First-principles data

vacancy-ordered double perovskite K2PtBr6 in Fm-3m, (111) surface, 6.1 Å film; HSE06@PBE; calculated smallest direct gap 2.656 eV
Ni2Al5 in C2/m, (100) surface, 8.9 Å film; DFT-LDA; density of states within about 0.2 eV of the Fermi level 0.350 states/eV per atom
orthorhombic SnSi3O8 in Cmmm; DFT (PBEsol); lattice constant a 6.058 Å; lattice constant b 6.229 Å; lattice constant c 5.679 Å
CdHgS2 in Cm; PET-OMat-S (machine-learned potential); volume 26.6 Å³/atom
HfSiC2 in P3m1; SevenNet-0 (machine-learned potential); shear modulus (Hill average) 69.45 GPa; Young's modulus (Hill average) 186.3 GPa; elastic constant C11 315.7 GPa; elastic constant C12 145.9 GPa; elastic constant C13 141.9 GPa; elastic constant C33 277.4 GPa
monoclinic Li3GaIn2O6 in C2/m; DFT (PBEsol); density 5.612 g/cm³; mean distance to the nearest neighbour 2.077 Å; lattice constant a 9.993 Å; lattice constant b 3.072 Å; lattice constant c 8.847 Å; β of the conventional cell 114.9 °
Al2Si2O7, slab model of the (001) surface, about 9 Å thick (on the ordered crystal's own axes), with In for the outermost Al; DFT (PBEsol); calculated band gap 2.09 eV
tetragonal LaY3Al8 in P-4m2, neutral La-on-Y antisite defect (next to 12 Al, 2 La and 2 Y), 24-atom cell, from the pure elements; DFT (PBE); formation energy 0.08 eV
orthorhombic magnesium germanium diphosphide in Pna2_1, substitutional Ga impurity at the Ge site, 1 in 8; DFT (PBE); substitution energy 0.32 eV
InGaAlAs3 in P1, Hg substituting for Al (site 1 of 2), 1 in 4; DFT (PBEsol) (remark: doubtful: it includes the strain energy of another functional's geometry); substitution energy 1.59 eV
tetragonal NaAgAu2F8 in I422; PBEsol+D3(BJ); volume 13.7 Å³/atom
orthorhombic Hg2SSe in Pmc2_1; revPBE; calculated band gap 0.00 eV
cuprite-type Ag2O in Pn-3m, (111) surface, 5.4 Å film; DFT-LDA; electron affinity 4.89 eV
orthorhombic Li3Mg3Ag2 in Amm2; DFT (PBEsol); density of states within about 0.4 eV of the Fermi level 0.354 states/eV per atom
monoclinic Ni2Cu3 in C2/m; DFT (PBEsol); volume 10.8 Å³/atom
monoclinic HfTiSi2 in P2_1/m, substitutional W impurity at the Hf site, 12.5% W; DFT (PBEsol); lattice constant a 5.075 Å; lattice constant b 3.678 Å; lattice constant c 6.621 Å; mean distance from the doped site to its 7 nearest neighbours 2.633 Å; change in volume per atom -1.411 %
BeSiCTe in R3m; PBE+D3(BJ); volume 16.0 Å³/atom
rhombohedral Bi2SSeTe in R3m, atomically thin sheet, 2 layers; PET-OMat-S+D3(BJ) (machine-learned potential); cleavage energy 0.36 J/m2
triclinic Al4Co in P-1; DFT (PBE); volume 14.6 Å³/atom
half-Heusler MgCuSn, substitutional Al impurity at the Mg site, 1 in 8; DFT (r2SCAN); substitution energy 0.33 eV
hexagonal YRu3Si2 in P6/mmm; revTPSS; density of states within about 0.4 eV of the Fermi level 0.801 states/eV per atom
trigonal ScInAlN3 in P3m1, (11-20) surface, 9.4 Å film; DFT (PBE); electron affinity 3.56 eV
CuPt-ordered In2AsSb in R3m, (11-20) surface, 8.9 Å film; RPBE; ionization energy 4.56 eV
Pt3TeSe5 in Cm, neutral Te-on-Pt antisite (next to 5 Se and 1 Te), 27-atom cell, from the pure elements; PBE+D3(BJ); formation energy 1.55 eV
orthorhombic thorium digermanide in Cmmm; r2SCAN+D3(BJ)-ATM; calculated band gap 0.00 eV
orthorhombic ZnIn2Te2Se2 in Fmm2; DFT (PBEsol); volume 29.9 Å³/atom
tetragonal LaB5C in P4mm, (110) surface, 11.8 Å film; DFT (PBE); work function 4.52 eV
Li8I7Br in I4/mmm, far pair; PET-MAD-S 1.6 (machine-learned potential); interaction energy of the pair (negative for attraction) 0.016 eV
trigonal NiCo2Ge2 in P3m1; DFT-LDA; elastic constant C33 400.6 GPa; elastic constant C44 60.46 GPa
monoclinic WMoO4 in Cm; PBE+D3(BJ); lowest optical phonon at the zone centre (negative if imaginary) 191.0 cm⁻¹; mean electronic relative permittivity 9.346; long-wavelength refractive index (mean over directions) 3.057
Sc2In3AlN6, slab model of the (010) surface, about 10 Å thick (on the ordered crystal's own axes); DFT-LDA; ionization energy 4.29 eV
Sn2SSe3 in Cm, sheet, 1 layer; HSE06@PBE (remark: doubtful); electron affinity 4.98 eV